DFT results

the Ruddlesden-Popper phase Sr$_{5}$Ti$_{4}$O$_{13}$ with 4 Ca substituted for Sr in a cell of 2 formula units (lowest-energy arrangement found, stress-free, space group C2221, axes of the ideal Ruddlesden-Popper cell with a ≤ b) was studied in GGA-PBEsol (remark: the same calculation in PBEsol on the r2SCAN+rVV10 structure missed its lab check), where its a-axis high-frequency permittivity ε$_{∞}$ equals 5.89, its high-frequency dielectric constant along b equals 5.89 and its clamped-ion dielectric constant in the c direction equals 5.68.

TiO$_{2}$:Zn,W (rutile, 1 Zn_Ti + 1 W_Ti in 16 f.u.) (putative ground state (lowest found), stress-free, Fmm2, axes of the ideal rutile cell, a ≤ b) was studied in LDA (remark: the same calculation in PBEsol on the r2SCAN+rVV10 structure missed its lab check), where its a-axis high-frequency permittivity ε$_{∞}$ equals 7.28, its high-frequency dielectric constant along b equals 7.28 and its clamped-ion dielectric constant in the c direction equals 8.40.